DFT results

A surface Zr atom (bonded to 6 O and H, and to C of the adsorbate; 1.3 Å below the adsorbate-free surface's top heavy atom) beside intact adsorbed ZnEt2 on ZrO$_2$(-111) (monoclinic, hydroxylated, bridging OH at 4.5 nm⁻²) (θ = 0.75 nm⁻²) was studied in HSE06 ΔSCF on r2SCAN+rVV10 geometries (remark: its lab check passed, but had no case like this; its calibration, in a metal, may not carry over; a bond of the surface opens; less sure for a transition metal in a compound), where its Zr 3d5/2 core-level binding energy (CLBE, from the surface's pre-adsorption vacuum level, aligned to one measured peak) equals 186.34 eV.